DFT results

hexagonal NiCu3(11-20) surface (P-6m2), 7.5 Å thin film by DFT (LDA) (remark: doubtful: it includes the strain energy of another functional's geometry) → E_surf 2.8 J/m²
tetragonal Sc2RuNi(110) surface (P4/mmm), 13.5 Å thin film by DFT (PBEsol) → E_surf 1.9 J/m²
monoclinic CsAuClF2(100) surface (C2/m), 9.4 Å thin film by r2SCAN+SOC → E_surf 0.2 J/m²
hexagonal MgTi5(11-20) surface (P-6m2), 4.4 Å thin film by DFT (LDA) (remark: doubtful: it includes the strain energy of another functional's geometry) → E_surf 1.9 J/m²
tetragonal MgSc2Zn(110) surface (P4mm), 4.4 Å thin film by DFT (r2SCAN) → E_surf 1.1 J/m²
Mg2Sc6O (Fm-3m), (111) surface, 20.8 Å film by hybrid DFT (HSE06) (remark: doubtful: it includes the strain energy of another functional's geometry) → E_surf 1.2 J/m²
tetragonal Ni4Au3(001) surface (I4/mmm), 12.1 Å thin film by r2SCAN+rVV10 (remark: doubtful: it includes the strain energy of another functional's geometry) → E_surf 1.3 J/m²
Zn2Al7 (P-31m), (10-10) surface, 16.9 Å film by DFT (r2SCAN) → E_surf 1.0 J/m²